Simulation summary

r2SCAN+rVV10 gives Pd3Nb2S8 (palladium niobium sulfide) in Pbam, No. 55 (in the unit cell of Pd3Nb2Se8) (remark: doubtful: a control may not isolate what it is meant to, or may not be quite as described) an electron effective mass of 0.79 m_e.
LDA gives KYSn2O6 (potassium yttrium tin oxide) in Amm2, No. 38 (under an applied pressure of 5 GPa) an electron effective mass of 0.25 m_e.
WC gives CdGeO3 in R-3c, No. 167 (biaxially strained by -2% in the (0001) plane) an electron effective mass of 0.19 m_e.
PBEsol predicts that GaB4P5 in Cm, No. 8 ((001) in-plane biaxial strain of +2.4%, no out-of-plane cell relaxation) has an electron effective mass of 0.31 m_e.